We ran DD-PBE0 on interstitial H in amorphous In-Al oxide (In:Al = 2:1) (remark: a learned potential made the glass; not checked against measurements; leaves out levels buried in the valence band; some of its traps are shallow in r2SCAN, and may ionise in a larger cell) and found that its standard deviation of the filled Kohn-Sham defect-level position over sites, q = -1, as OH beside two trapped electrons is 0.49 eV.